First-principles data

GGA-PBEsol run on Cs2Ni3S4 in P63/mmc, As substituting for S (site 1 of 2), 1 in 16 finished: computed widest gap in the density of states around EF = 0.656 eV, computed energy gap between occupied and unoccupied states = 0.000 eV